Formula  Symmetry  Case  Theory  Remark  Result
bixbyite yttrium sesquioxide  -  Hf_{Y}–Ca_{Y} center, charge +1, spin 1/2, on the Y site with 6 O at a mean 2.28 Å and the Y site with 6 O at a mean 2.28 Å, about C1 symmetry, nucleus: Y with 6 O at 2.17 to 2.53 Å, 2.53 Å from the atom with the most spin  DFT-HSE06  -  net spin on the atom (in its Voronoi cell) -0.002 electrons; net s spin on the atom (in its PAW sphere) -0.002 electrons; net p spin on the atom (in its PAW sphere) 0.004 electrons; net d spin on the atom (in its PAW sphere) -0.005 electrons; net f spin on the atom (in its PAW sphere) 0.004 electrons
monoclinic zirconium(IV) oxide  P2_1/c  Mn_{Zr} defect, charge -2, spin 5/2, about C1 symmetry, nucleus: Zr with 7 O at 1.97 to 2.33 Å, 3.85 Å from the atom with the most spin  PBEsol on HSE06 geometries  -  net spin on the atom (in its Voronoi cell) 0.018 electrons
zinc-blende gallium monophosphide  F-43m  O_{P}–N_{P} center, charge 0, spin 1/2, about Cs symmetry, nucleus: P with 4 Ga at 2.35 to 2.38 Å, 5.51 Å from the atom with the most spin  r²SCAN on HSE06 geometries  -  net spin on the atom (in its Voronoi cell) 0.015 electrons
α-aluminum(III) oxide  -  Y_{Al}–Si_{Al} center, charge 0, spin 1/2, about C3 symmetry, nucleus: Y with 6 O at 2.14 to 2.17 Å, part of the defect, 2.78 Å from the atom with the most spin  DFT-HSE06  this charge is never the stable one  net spin on the atom (in its Voronoi cell) 0.059 electrons; net s spin on the atom (in its PAW sphere) 0.001 electrons; net p spin on the atom (in its PAW sphere) 0.006 electrons; net d spin on the atom (in its PAW sphere) 0.057 electrons; net f spin on the atom (in its PAW sphere) 0.010 electrons
rutile TiO2  P42/mnm  Ir on Ti's site, charge +3, spin 1, about D2h symmetry, nucleus: Ti with 6 O at 1.84 to 2.10 Å, 3.08 Å from the atom with the most spin, mean of 2 alike  DD-PBE0 on HSE06 geometries  the ground state is unsure  net spin on the atom (in its Voronoi cell) 0.005 electrons
monoclinic hafnium(IV) oxide  -  Lu_{Hf}–F_{O} center, charge -1, spin 1/2, on the O site with 3 Hf at a mean 2.08 Å, about C1 symmetry, nucleus: Hf with 6 O at 2.07 to 2.28 Å and 1 F at 2.16 Å, with the most spin  r²SCAN on HSE06 geometries  -  net spin on the atom (in its Voronoi cell) 0.264 electrons
zircon-type hafnium(IV) silicate  -  H_{i}–Ti_{Hf} center, charge 0, spin 1/2, about C1 symmetry, nucleus: Si with 4 O at 1.60 to 1.69 Å, 3.86 Å from the atom with the most spin  DD-PBE0 on HSE06 geometries  -  net spin on the atom (in its Voronoi cell) 0.000 electrons
HfZrO4  Pc  W on Hf's site next to a vacancy of Zr, polar orthorhombic phase, Hf and Zr in alternate (001) planes, charge -3, spin 1/2, about C1 symmetry, nucleus: W with 7 O at 1.77 to 2.50 Å, part of the defect and with the most spin  PBEsol on HSE06 geometries  -  net spin on the atom (in its Voronoi cell) 0.687 electrons
alpha-quartz silicon(IV) oxide  -  Hf_{Si}–C_{Si} center, charge +1, spin 1/2, about C1 symmetry, nucleus: Si with 4 O at 1.61 to 1.62 Å, 3.94 Å from the atom with the most spin  r²SCAN on HSE06 geometries  -  net spin on the atom (in its Voronoi cell) 0.000 electrons
β-trisilicon tetranitride  P6_3/m  Ir_{i} defect, charge 0, spin 1/2, about C1 symmetry, nucleus: Si with 4 N at 1.73 to 1.75 Å, 3.18 Å from the atom with the most spin  DD-PBE0 on HSE06 geometries  -  net spin on the atom (in its Voronoi cell) 0.000 electrons
4H-carborundum  P6_3mc  P_{Si}–C_{Si} center, 4H polytype, charge 0, spin 1/2, on the quasi-cubic site of Si and the quasi-cubic site of Si, about C1 symmetry, nucleus: P with 4 C at 1.71 to 1.84 Å, part of the defect, 3.53 Å from the atom with the most spin  r²SCAN on HSE06 geometries  this charge is never the stable one  net spin on the atom (in its Voronoi cell) 0.005 electrons
w-aluminium nitride  -  S_{N}–O_{N} center, charge +1, spin 1/2, about C1 symmetry, nucleus: Al with 2 N at 1.86 to 1.87 Å, 1 O at 1.97 Å and 1 S at 2.28 Å, with the most spin  DFT-HSE06  this charge is never the stable one  net spin on the atom (in its Voronoi cell) 0.308 electrons; net s spin on the atom (in its PAW sphere) 0.045 electrons; net p spin on the atom (in its PAW sphere) 0.069 electrons; net d spin on the atom (in its PAW sphere) 0.021 electrons
A-lanthanum sesquioxide  -  Zn_{La} defect, charge +1, spin 1, about Cs symmetry, nucleus: La with 7 O at 2.30 to 2.70 Å, 2.7 Å from the atom with the most spin, mean of 2 alike  DFT-HSE06  a lower, rearranged state exists  net spin on the atom (in its Voronoi cell) 0.011 electrons; net s spin on the atom (in its PAW sphere) 0.001 electrons; net p spin on the atom (in its PAW sphere) 0.009 electrons; net d spin on the atom (in its PAW sphere) -0.003 electrons; net f spin on the atom (in its PAW sphere) 0.003 electrons
cassiterite (tin(IV) oxide)  -  Zn_{Sn}–Ga_{Sn} center, charge -2, spin 1/2, about Cs symmetry, nucleus: Sn with 6 O at 1.99 to 2.11 Å, 3.71 Å from the atom with the most spin  DD-PBE0 on HSE06 geometries  -  net spin on the atom (in its Voronoi cell) 0.000 electrons
diamond cubic Si  Fd-3m  vacancy of Si next to interstitial Li, charge +1, spin 1, about C3v symmetry, nucleus: Si with 3 Si at 2.32 to 2.35 Å and 1 Li at 2.48 Å, with the most spin, mean of 3 alike  PBEsol on HSE06 geometries  -  net spin on the atom (in its Voronoi cell) 0.252 electrons
zinc-blende GaAs  F-43m  Pt on Ga's site, charge +1, spin 1, about Cs symmetry, nucleus: Pt with 4 As at 2.42 to 2.44 Å, part of the defect and with the most spin  DFT-HSE06  the ground state is unsure; sensitive to the k-mesh  net spin on the atom (in its Voronoi cell) 0.606 electrons; net s spin on the atom (in its PAW sphere) -0.002 electrons; net p spin on the atom (in its PAW sphere) 0.033 electrons; net d spin on the atom (in its PAW sphere) 0.391 electrons
indium gallium zinc oxide  P2/m  F_{i}–W_{In} center, Ga and Zn ordered in rows, charge +1, spin 1/2, on the In site with 6 O at a mean 2.19 Å, about Cs symmetry, nucleus: In with 6 O at 2.12 to 2.32 Å, 3.32 Å from the atom with the most spin, mean of 2 alike  r²SCAN on HSE06 geometries  sensitive to the k-mesh  net spin on the atom (in its Voronoi cell) 0.001 electrons
zinc-blende indium monophosphide  -  In_{P} defect, charge +3, spin 1/2, about Cs symmetry, nucleus: In with 3 In at 2.87 to 3.06 Å and 2 P at 3.00 to 3.30 Å, part of the defect and with the most spin  DD-PBE0 on HSE06 geometries  this charge is never the stable one  net spin on the atom (in its Voronoi cell) 0.259 electrons
wurtzite zinc monoxide  -  Li_{Zn}–Ag_{Zn} center, charge -1, spin 1/2, about Cs symmetry, nucleus: Ag with 4 O at 2.02 to 2.31 Å, part of the defect and with the most spin  DD-PBE0 on HSE06 geometries  -  net spin on the atom (in its Voronoi cell) 0.430 electrons
hexagonal gallium mononitride  -  Ca_{Ga} defect, charge +1, spin 1, about Cs symmetry, nucleus: Ca with 4 N at 2.19 to 2.26 Å, part of the defect, 2.26 Å from the atom with the most spin  DFT-HSE06  -  net spin on the atom (in its Voronoi cell) 0.086 electrons; net s spin on the atom (in its PAW sphere) 0.011 electrons; net p spin on the atom (in its PAW sphere) 0.020 electrons; net d spin on the atom (in its PAW sphere) 0.059 electrons
zircon (ZrSiO4)  -  Va_{Si}–Va_{O} center, charge -3, spin 1/2, about Cs symmetry, nucleus: Si with 4 O at 1.63 to 1.64 Å, 2.93 Å from the atom with the most spin  r²SCAN on HSE06 geometries  -  net spin on the atom (in its Voronoi cell) 0.007 electrons
germanium-I  -  Co_{i} defect, at the measured lattice, charge +1, spin 1, about Td symmetry, nucleus: Co with 10 Ge at 2.52 to 2.85 Å, part of the defect and with the most spin  r²SCAN on HSE06 geometries  -  net spin on the atom (in its Voronoi cell) 1.786 electrons
α-quartz germanium(IV) oxide  P3_121  F_{O}–F_{O} center, charge +1, spin 1/2, about C1 symmetry, nucleus: Ge with 4 O at 1.73 to 1.74 Å, 3.39 Å from the atom with the most spin  PBEsol on HSE06 geometries  this charge is never the stable one  net spin on the atom (in its Voronoi cell) 0.019 electrons
C  Fd-3m  As on C's site next to Mg on C's site, charge 0, spin 1/2, about C3v symmetry, nucleus: C with 3 C at 1.52 to 1.53 Å and 1 As at 1.83 Å, 1.83 Å from the atom with the most spin, mean of 3 alike  r²SCAN on HSE06 geometries  -  net spin on the atom (in its Voronoi cell) 0.022 electrons
monoclinic gallium sesquioxide  -  K_{Ga} defect, charge +1, spin 3/2, on the Ga site with 4 O at a mean 1.84 Å, about C1 symmetry, nucleus: K with 6 O at 2.22 to 3.22 Å, part of the defect, 2.22 Å from the atom with the most spin  r²SCAN on HSE06 geometries  a lower, rearranged state exists  net spin on the atom (in its Voronoi cell) 0.048 electrons